Computed values

At the r²SCAN level, Mn3Au in P4/mmm shows a mass per unit volume of 9.70 g cm⁻³, a decomposition energy ΔE_d (compound minus competing phases) of 26 meV per atom, a cohesive energy E_c of 3.51 eV atom⁻¹ and a N(E_F) of 0.36 per eV per atom.
According to r²SCAN, Ge3SiO8 in C2/m has a mass per unit volume of 5.81 g cm⁻³, a decomposition energy ΔE_d (compound minus competing phases) of 50 meV per atom and a cohesive energy E_c of 5.32 eV atom⁻¹.
At the r²SCAN level, LaNbO3 in Pca21 shows a mass per unit volume of 6.55 g cm⁻³, a decomposition energy ΔE_d (compound minus competing phases) of -1 meV per atom and a cohesive energy E_c of 7.01 eV atom⁻¹.
According to r²SCAN, Pd7RhSe4S4 in P-4 has a mass per unit volume of 7.19 g cm⁻³, a decomposition energy ΔE_d (compound minus competing phases) of 57 meV per atom and a cohesive energy E_c of 3.89 eV atom⁻¹.
At the r²SCAN level, Ca5GeP2 in I-4m2 shows a mass per unit volume of 2.24 g cm⁻³, a decomposition energy ΔE_d (compound minus competing phases) of 126 meV per atom and a cohesive energy E_c of 3.61 eV atom⁻¹.
At the r2SCAN+rVV10 level, IrZn2Sb in P21 shows a mass per unit volume of 10.80 g cm⁻³, a decomposition energy ΔE_d (compound minus competing phases) of 91 meV per atom, a cohesive energy E_c of 3.66 eV atom⁻¹ and a N(E_F) of 0.30 per eV per atom.
At the r²SCAN level, ScHfCr3As5 in R3m shows a mass per unit volume of 6.91 g cm⁻³, a decomposition energy ΔE_d (compound minus competing phases) of 6 meV per atom, a cohesive energy E_c of 4.31 eV atom⁻¹ and a N(E_F) of 0.26 per eV per atom.
According to r2SCAN+D4, WMoS8 in P1 has a mass per unit volume of 3.81 g cm⁻³ and a decomposition energy ΔE_d (compound minus competing phases) of 21 meV per atom.